Computed values

r²SCAN run on BaLuF₅ (space group C2/c) finished: atomic volume = 14.6 Å³/atom
r²SCAN run on K₄NpPu₃O₁₂ (space group C2/m) finished: atomic volume = 15.6 Å³/atom
r²SCAN run on TiAu₂Zn (space group Fm3̄m) finished: atomic volume = 16.2 Å³/atom
r²SCAN run on Ni₉Ga₂Sb (space group P4/mmm) finished: atomic volume = 11.6 Å³/atom
r²SCAN run on CaMg₂Ag (space group Cmcm) finished: atomic volume = 24.7 Å³/atom
r²SCAN run on Zr₂Mn₃Ni₄ (space group C2/m) finished: atomic volume = 13.9 Å³/atom
r²SCAN run on Ti₂MoCo (space group Fm3̄m) finished: atomic volume = 14.2 Å³/atom
r2SCAN+rVV10 run on Nb3SeBr3Cl4 (space group P3m1) finished: atomic volume = 24.1 Å³/atom
r²SCAN run on RuBe₂ (space group P6₃/mmc) finished: atomic volume = 9.5 Å³/atom
r2SCAN+rVV10 run on Nb₂MoSe₂S₄ (space group Cm) finished: atomic volume = 20.0 Å³/atom
r²SCAN run on NaLaZr₂O₆ (space group Imm2) finished: atomic volume = 13.5 Å³/atom
r²SCAN run on BaYGe₄N₇ (space group P6₃mc) finished: atomic volume = 13.5 Å³/atom
r²SCAN run on LaAlF₆ (space group Fm3̄m) finished: atomic volume = 17.7 Å³/atom
r²SCAN run on TiWRh₆ (space group P4/mmm) finished: atomic volume = 14.0 Å³/atom
r²SCAN run on Ni₃IrSi₂ (space group Pmc2₁) finished: atomic volume = 11.6 Å³/atom
r²SCAN run on ordered CaZn₂Ge₁.₅Si₀.₅ (space group P4̄m2) finished: atomic volume = 18.8 Å³/atom
r2SCAN+U run on Na₂FeCl₄ (space group Pbam) finished: atomic volume = 22.0 Å³/atom
r²SCAN run on V₃MnAl₂ (space group P4mm) finished: atomic volume = 14.3 Å³/atom
r²SCAN run on Sc3Ru2RhGa3 (space group P-62m) finished: atomic volume = 16.5 Å³/atom
r²SCAN run on CaLa₂Ni (space group Cmcm) finished: atomic volume = 30.2 Å³/atom
r2SCAN+rVV10 run on C₁₀H₄O₉Sr₂ (space group C2/c) finished: atomic volume = 10.5 Å³/atom
r²SCAN run on Li₅CoH₈ (space group Cmmm) finished: atomic volume = 8.3 Å³/atom
r2SCAN+U run on Ba₂AgCo₃F₁₂ (space group C2/m) finished: atomic volume = 14.1 Å³/atom
r²SCAN run on KAg₃F₄ (space group Pm3̄n) finished: atomic volume = 17.1 Å³/atom